formula & space group & functional & result \\
\hline
Cs2RbOsO4 & C2, no. 5 & r²SCAN & electric field gradient (EFG) V_zz at osmium nuclei 47.2 ×10²¹ V/m²; η of the EFG at Os 0.99 \\
YSc2PtGa3Ge2 & Amm2 & r²SCAN & electric field gradient (EFG) V_zz at platinum nuclei 1.66 ×10²¹ V/m²; η of the EFG at Pt 0.81 \\
Sc2AuAl & P4/mmm, no. 123 & r²SCAN & electric field gradient (EFG) V_zz at gold nuclei 4.61 ×10²¹ V/m²; η of the EFG at Au 0.00 \\
SrMn2AsN2 & P-1, no. 2 & r²SCAN & electric field gradient (EFG) V_zz at strontium nuclei -9.61 ×10²¹ V/m²; η of the EFG at Sr 0.55; magnitude of C_Q(Sr) 70.9 MHz; Sr NQR frequency ν_NQR (highest line) 11.5 MHz; electric field gradient (EFG) V_zz at arsenic nuclei 6.72 ×10²¹ V/m²; η of the EFG at As 0.61 \\
Zr2Rh5Ir & Pbam, no. 55 & r²SCAN & electric field gradient (EFG) V_zz at iridium nuclei -8.88 ×10²¹ V/m²; η of the EFG at Ir 0.03 \\
Pd2AuTe3 & P-3m1, no. 164 & r²SCAN & electric field gradient (EFG) V_zz at gold nuclei -4.88 ×10²¹ V/m²; η of the EFG at Au 0.00; magnitude of C_Q(Au) 64.5 MHz; Au NQR frequency ν_NQR (highest line) 32.3 MHz \\
CaLa & P-3m1, no. 164 & r²SCAN & electric field gradient (EFG) V_zz at calcium nuclei -0.36 ×10²¹ V/m²; η of the EFG at Ca 0.00; magnitude of C_Q(Ca) 0.351 MHz; Ca NQR frequency ν_NQR (highest line) 0.075 MHz; electric field gradient (EFG) V_zz at lanthanum nuclei -0.47 ×10²¹ V/m²; η of the EFG at La 0.00 \\
Hf4AuInN2 & P-6m2, no. 187 & r²SCAN & electric field gradient (EFG) V_zz at gold nuclei -54.1 ×10²¹ V/m²; η of the EFG at Au 0.00; magnitude of C_Q(Au) 716 MHz; Au NQR frequency ν_NQR (highest line) 358 MHz \\
Ba2Cu2Al & R-3m, no. 166 & r2SCAN+rVV10 & electric field gradient (EFG) V_zz at barium nuclei -4.71 ×10²¹ V/m²; η of the EFG at Ba 0.00; magnitude of C_Q(Ba) 26.9 MHz; Ba NQR frequency ν_NQR (highest line) 13.4 MHz; electric field gradient (EFG) V_zz at copper nuclei 6.70 ×10²¹ V/m²; η of the EFG at Cu 0.00 \\
La5Ge2Si & I4/mcm & r²SCAN & electric field gradient (EFG) V_zz at silicon nuclei -0.17 ×10²¹ V/m² \\
Zr2Pd9Au & P4/mmm, no. 123 & r²SCAN & electric field gradient (EFG) V_zz at gold nuclei 4.11 ×10²¹ V/m²; η of the EFG at Au 0.00; magnitude of C_Q(Au) 54.4 MHz; Au NQR frequency ν_NQR (highest line) 27.2 MHz \\
La3Au2Ga3 & Cmcm, no. 63 & r²SCAN & electric field gradient (EFG) V_zz at gold nuclei 36.0 ×10²¹ V/m²; η of the EFG at Au 0.15; magnitude of C_Q(Au) 476 MHz; Au NQR frequency ν_NQR (highest line) 239 MHz \\